compound  space group  case  method  remark  result
AuRhTe<sub>2</sub>  #166  -  DFT (PBEsol)  -  frequency of the lowest Γ-point optical mode (negative values denote imaginary frequencies) 52.93 cm⁻¹
Pb2Sn2TeSSe2  Pm  -  PET-OMAD-S (machine-learned potential)  -  bulk modulus 38 GPa
Ga<sub>5</sub>P<sub>3</sub>Sb<sub>2</sub>  #160  ε_[11-20] = +0.8%, uniaxial  DFT (PBEsol)  -  volume per atom 23.4 Å3/atom
SbSeH  #2  -  HSEsol  -  calculated energy band gap 0.00 eV
InBPSb  #25  -  HSE12s  without LO-TO splitting  maximum zone-center phonon frequency (no LO-TO splitting) 800 cm⁻¹
Ir<sub>2</sub>CuZn<sub>5</sub>  #139  -  MACE-MPA-0 (machine-learned potential)  -  volume per atom 13.8 Å3/atom
RbScO<sub>2</sub>  #194  ε_[1-100] = +1%, uniaxial  DFT (r2SCAN)  -  E(ε) − E(0) 0.910 meV per atom; σ (uniaxial, tension positive) 1.982 GPa
HfVN2  P-6  -  DFT (PBEsol)  -  mean density of states in a window of roughly ±0.4 eV centred on E<sub>F</sub> 0.628 states/eV per atom; G<sub>H</sub> 174.7 GPa; aggregate Young's modulus Y (VRH) 435.7 GPa; second-order elastic constant C<sub>11</sub> 508.8 GPa; second-order elastic constant C<sub>12</sub> 195.0 GPa; second-order elastic constant C<sub>13</sub> 108.4 GPa